DFT results

According to r2SCAN meta-GGA, MgPd$_{3}$O$_{6}$ in Cmmm has a K/μ of 2.83, a v$_{l}$ of 6.56 km s⁻¹, a shear wave velocity of 3.22 km s⁻¹, a Debye velocity of 3.61 km s⁻¹, a T$_{D}$ of 484 K and a minimum lattice thermal conductivity κ$_{min}$ of 1.5 W/(m·K). At the r2SCAN meta-GGA level, Fe3Ni8 in C2/m shows an elastic stiffness C46 of -6.9 GPa.